- bromine incorporated at one lattice site of the silicon plane that terminates the (112) surface of tetragonal MoSi₂, off-site relaxation of Br: rev-vdW-DF2 (remark: metastable, as the impurity lies lower away from the site) Δz of Br from the topmost clean-surface atoms (positive outward) 1.20 Å, shift of Br from its lattice site 1.64 Å, r(Br–nearest Mo) 2.59 Å, partial charge on Br from Bader analysis -0.49 e, maximum host-atom displacement Δr_max 0.26 Å